Computed values

With PET-OMAD-S (machine-learned potential), we obtain for SrCaZrTiO6 (space group No. 112) (uniaxial [001] strain of +1%) a V/N of 12 Å³/atom.
With GGA-PBEsol, we obtain for NaLiBi2O6 (space group R3) an effective mass of electrons of 0.52 m₀.
With GGA-PBEsol, we obtain for LaCuOSe (space group No. 129) (uniaxial [100] strain of -2%) a lowest optical phonon frequency at Γ (imaginary shown as negative) of 61.17 cm-1, a direction-averaged optical dielectric constant of 8.274 and a long-wavelength index of refraction (isotropic average) of 2.877.
Calculations on TaAlN (space group P4/nmm) with PET-OMat-S (machine-learned potential) yield a lowest optical phonon frequency at Γ (imaginary shown as negative) of 72.75 cm-1.